First-principles data

At the DFT-r2SCAN level, Cs2PbTe2 [Ibam] (+2.4% biaxial strain in the (001) plane, other dimensions held) shows a calculated energy gap of 1.94 eV.

According to HISS, C4H10F4GeS2 [P21/c] (at 1.5 GPa) has a calculated energy gap of 6.59 eV.

According to HSE06+D3(BJ), MgSc2Te4 [R-3m] has a calculated energy gap of 1.57 eV.

According to evGW0@r2SCAN, LiAg2TaSe4 [I-4] has a calculated energy gap of 2.28 eV.

According to WC, TaAs2 [C2/m] (+1.5% shear strain between [010] and [001]) has a calculated energy gap of 0.00 eV.

At the evGW0@PBEsol level, HfGeSi2O8 [Pm] shows a calculated energy gap of 4.42 eV.

According to DFT-HSE06, ferroelectric LiNbO3 [R3c] (+2.25% shear strain between [0001] and [11-20]) has a calculated energy gap of 5.05 eV. As measured, unstrained LiNbO3 (R3c) has a band gap of 4.19 eV (ultraviolet reflectivity).

At the r2SCAN+D3(BJ) level, C11H7N [P21] (remark: doubtful: the cell isn't fully relaxed) shows a calculated energy gap of 2.75 eV.

According to DD-RSH-CAM, ordered MgSe0.5Te0.5 [Cm] (P3m1 order) has a calculated energy gap of 3.08 eV.

At the WC level, Cu7S5SeTe [R3m] (at 3 GPa) shows a calculated energy gap of 0.00 eV.

According to SOGGA, Nb2Se [P4/nmm] (+2% biaxial strain in the (001) plane, other dimensions held) has a calculated energy gap of 0.00 eV.

At the DD-r2SCANH level, Rb2TeO2F4 [I4/m] (-2.25% uniaxial strain along [100]) shows a calculated energy gap of 8.72 eV.